First-principles data

Al2B3N5 [Imm2], +2% biaxial strain in the (001) plane, other dimensions held by HSE06+BSE => refractive index at 589 nm including excitonic effects 2.203